Simulation summary

Crystal, Symmetry, Case, Method, Remark, Result
tungsten molybdenum vanadium sulfide W2MoVS8, "Pmm2, no. 25", "+1.5% equibiaxial strain in (010), other strain components zero", DFT (LDA), -, average DOS within approximately ±0.4 eV of the Fermi level 0.235 states/eV per atom; strain energy per atom 7.075 meV/atom; average in-plane stress (tensile positive) 4.348 GPa
TiSnS3Se, "P3m1, no. 156", -, DFT (LDA), -, average DOS within approximately ±0.4 eV of the Fermi level 0.484 states/eV per atom
Ga6PNAs3Sb, "Cm, no. 8", -, DFT-PBEsol, -, average DOS within approximately ±0.4 eV of the Fermi level 0.088 states/eV per atom
VTaC2, P-6, at 5 GPa, DFT-PBEsol, "doubtful: the average over energy may be far from the value at the Fermi level itself, and can even change the other way", average DOS within approximately ±0.4 eV of the Fermi level 0.473 states/eV per atom
ordered W0.375Mo0.625N, "Pmm2, no. 25", "ordered, space group Pmm2, 31% unlike pairs", DFT (LDA), -, average DOS within approximately ±0.4 eV of the Fermi level 0.365 states/eV per atom; ΔE vs. Pm order -36.67 meV/atom
W3SO12, "Pmmm, no. 47", -, DFT-PBE, -, average DOS within approximately ±0.4 eV of the Fermi level 0.209 states/eV per atom
hafnium zirconium titanium nitride HfZrTiN3, "P3m1, no. 156", (0001) in-plane biaxial strain of -0.8%, WC, -, average DOS within approximately ±0.4 eV of the Fermi level 0.349 states/eV per atom
hafnium titanium vanadium nitride HfTiVN3, "C2/c, no. 15", -, RPBE, -, average DOS within approximately ±0.4 eV of the Fermi level 0.468 states/eV per atom; spin polarization ratio near the Fermi energy 13.39 %; largest on-site spin moment 1.212 Bohr magnetons
Nb3AlC2, P63/mmc, -, LAK, -, average DOS within approximately ±0.4 eV of the Fermi level 0.258 states/eV per atom
tantalum hafnium tungsten nitride TaHfW2N4, "Pmm2, no. 25", "ordered, space group Pmm2, 67% unlike pairs", WC, -, average DOS within approximately ±0.4 eV of the Fermi level 0.251 states/eV per atom
gallium(III) antimonide (GaSb), "Pmmn, no. 59", -, DFT-r2SCAN, -, average DOS within approximately ±0.4 eV of the Fermi level 0.384 states/eV per atom
ordered TiSi0.5Ge1.5, "C222, no. 21", (001) in-plane biaxial strain of -2%, DFT-PBE, "doubtful: the average over energy may be far from the value at the Fermi level itself, and can even change the other way", average DOS within approximately ±0.4 eV of the Fermi level 0.357 states/eV per atom